rev-vdW-DF2 predicts that a free-standing 2D crystal of MnBr₂ (space group P6₃mc) (1L) has a VBM depth below vacuum of 6.08 eV.